1. monoclinic ordered Hf0.5Ti0.5O2 [P21], (001)-plane biaxial strain: -0.75%: PBEsol maximum first-shell Hf–neighbour separation r_max 2.201 angstrom
2. orthorhombic ordered Hf0.8Ti0.2C [Immm], (100)-plane biaxial strain: +1.6%: r2SCAN maximum first-shell Hf–neighbour separation r_max 2.329 angstrom, εzz (z normal to the (100) plane) -0.705 %
3. orthorhombic ordered Hf0.5Zr0.5 [Cmmm], under an applied pressure of 1.5 GPa: PBE maximum first-shell Hf–neighbour separation r_max 3.189 angstrom, volume change -1.520 %
4. Hf2ZrTiSi4 [Pm], +1.5% biaxial strain in the (100) plane: PBEsol maximum first-shell Hf–neighbour separation r_max 2.915 angstrom, εzz (z normal to the (100) plane) -0.786 %
5. monoclinic HfO2, (001)-plane biaxial strain: -0.75%: PBEsol maximum first-shell Hf–neighbour separation r_max 2.224 angstrom, εzz (z normal to the (001) plane) 0.717 %
6. orthorhombic HfSiO4 [Ima2], -1% [100] uniaxial strain: PBE maximum first-shell Hf–neighbour separation r_max 1.954 angstrom, ⟨ε⊥⟩ 0.291 %
7. HfSn3O8 [Cmmm]: r2SCAN maximum first-shell Hf–neighbour separation r_max 2.201 angstrom
8. orthorhombic ordered Hf0.25Zr0.75O2 [Pmm2], (100)-plane biaxial strain: +0.8%: r2SCAN maximum first-shell Hf–neighbour separation r_max 2.062 angstrom, εzz (z normal to the (100) plane) -0.613 %
9. orthorhombic HfZr2NbO8 [Pmm2]: PBE maximum first-shell Hf–neighbour separation r_max 2.069 angstrom
10. orthorhombic HfSnS4 [Cmmm], (001)-plane biaxial strain: +2%: PBE maximum first-shell Hf–neighbour separation r_max 2.642 angstrom, εzz (z normal to the (001) plane) -1.370 %
11. monoclinic TiHf2NbC4 [C2/m], (100)-plane biaxial strain: -1.6%: r2SCAN maximum first-shell Hf–neighbour separation r_max 2.292 angstrom, εzz (z normal to the (100) plane) 0.815 %
12. orthorhombic ordered Hf0.5Ti0.5Si [Pmc21], +1.2% [100] uniaxial strain: PBEsol maximum first-shell Hf–neighbour separation r_max 2.828 angstrom, ⟨ε⊥⟩ -0.346 %